r2SCAN with HSE06 band edges predicts that the S self-interstitial in Lu₅GaS₉ in P1̄, #2 (defect formation energy minimized over growth conditions) (remark: further charges may be stable) has an E_form (E_F at midgap) of 1.15 eV.
DFT (r2SCAN) gives a (001) slab of ordered TiGe₀.₇₅Si₀.₂₅ in P2₁/m, #11 (terminated by Ge over Ti) a Ge surface-atom displacement along the outward normal, referenced to the slab center of -0.01 Å.
DFT (r2SCAN) gives the (101) surface of TaRu in P4/mmm (ending in TaRu over TaRu) a work function Φ of 4.5 eV.
DFT (r2SCAN) predicts that the neutral Cu vacancy in wurtzite-stannite Cu₂ZnGeS₄ in Pmn2₁, #31 (under copper-rich conditions) has an unrelaxed formation energy E_f of 0.70 eV.
hybrid DFT (HSE06) gives H at an interstitial site complexed with Zn replacing Ga in zincblende GaP in F4̄3m, #216 a M_tot (q = 0) of 0 μ_B and a M_tot (q = -2) of 0 μ_B.
r2SCAN with HSE06 band edges gives the O self-interstitial in delafossite CuAlO₂ in R3̄m, #166 a (+/0) charge transition level above the VBM of 0.87 eV, a (+/0) charge transition level below the CBM of 2.62 eV, a (0/-) charge transition level above the VBM of 2.08 eV, a (0/-) charge transition level below the CBM of 1.40 eV, a (-/2-) charge transition level above the VBM of 2.62 eV and a (-/2-) charge transition level below the CBM of 0.86 eV.
hybrid DFT (HSE06) predicts that H at an interstitial site in Zn₂GaO₂N in Cmc2₁, #36 has a (+/0) charge transition level above the VBM of 2.61 eV and a (+/0) charge transition level below the CBM of 0.03 eV.
hybrid DFT (HSE06) gives InIrF6 in C2/m a calculated band gap energy E_g of the free-standing monolayer of 3.73 eV.